Simulation summary

| compound | symmetry | case | method | remark | result |
|---|---|---|---|---|---|
| Mo3Si | Pm-3n | B trapped at a vacancy of Mo, B next to 2 Si and 6 Mo, including the vacancy's formation, B taken from B2H6 with release of H2, removed Mo referred to the pure element | PBEsol on rescaled r2SCAN geometries | not checked against measurements | heat of solution without zero-point correction 2.32 eV; energy of solution corrected for zero-point vibrations using r2SCAN frequencies 1.95 eV |
| V₂AlC | P6₃/mmc | La_Al | RPBE on r2SCAN geometries | not checked against measurements; may not be converged with the cell's size | dissolution energy of La with elemental bulk La and Al as reference states 3.40 eV |
| interstitial Zr in amorphous WSi₂ | - | atom relaxed after insertion at the largest voids, unweighted mean over sites | r²SCAN | not checked against measurements; a learned potential made the glass; the glass settled further at some sites | solution energy referenced to bulk Zr -1.23 eV |